DFT results

formula  system  theory  remark  quadrupole coupling C_Q of ⁶⁷Zn [MHz]
amorphous Ga-Zn oxide (Ga:Zn = 1:5)  Zn atom (bonded to 4 O at 1.96 to 2.16 Å), defect-free, quenched sample 6  HSE06 on r2SCAN geometries  such values missed their lab check; a learned potential made the glass  18.8